Simulation summary

Calculations on a neutral Sn-site vacancy in Si2GeSn [P-6m2] (32-atom supercell, elemental reference states) with MACE-MPA-0 (machine-learned potential) yield an E_f of 1.38 eV. Calculations on a neutral Cd vacancy in CdZn2O3 [Cmc21] (24-atom cell, from the pure elements) with r²SCAN+D4 (remark: doubtful: it includes the strain energy of another functional's geometry) yield an E_f of 5.15 eV. Calculations on a neutral Al-site vacancy in AlN (aluminium nitride) (Al-rich case, periodic cell with 36 atoms) with SCAN (remark: doubtful: it includes the strain energy of another functional's geometry) yield an E_f of 9.44 eV. With PW91, we obtain for a neutral Li interstitial in ZnO [F-43m] (32-atom cell, Zn-rich) (remark: doubtful: it includes the strain energy of another functional's geometry) an E_f of -0.52 eV. With SevenNet-0 (machine-learned potential), we obtain for a neutral Li vacancy in LiC6 [P6/mmm] (42-atom cell, Li-rich) an E_f of -0.21 eV. Calculations on a neutral B-site vacancy in MgB2TiO6 [R-3] (40-atom supercell, elemental reference states) with SCAN (remark: doubtful: it includes the strain energy of another functional's geometry) yield an E_f of 10.64 eV. With SevenNet-l3i5 (machine-learned potential), we obtain for a neutral Sb vacancy in In4Sb3As [P-43m] (32-atom cell, from the pure elements) an E_f of 1.69 eV. With MACE-MPA-0 (machine-learned potential), we obtain for a neutral O vacancy (site 2 of 3) in In2Si2O7 [C2/m] (33-atom cell, from the pure elements) an E_f of 5.48 eV. With SevenNet-0+D3(BJ) (machine-learned potential), we obtain for a neutral O-site vacancy in Li8CeO6 [R-3] (30-atom supercell, elemental reference states) an E_f of 6.20 eV. Calculations on a neutral Ge vacancy (site 8 of 13) in SnGe13Si2 [P3m1] (64-atom cell, from the pure elements) with SevenNet-0 (machine-learned potential) yield an E_f of 0.56 eV. With PBE+D3(BJ), we obtain for a neutral O vacancy (site 5 of 6) in SnSiGeO6 [P1] (27-atom cell, from the pure elements) (remark: doubtful: it includes the strain energy of another functional's geometry) an E_f of 2.58 eV. Calculations on a neutral S-site vacancy (site 1 of 7) in W2Mo2SeS7 [Cm] (24-atom supercell, elemental reference states) with DFT-PBE (remark: doubtful: it includes the strain energy of another functional's geometry) yield an E_f of 2.93 eV.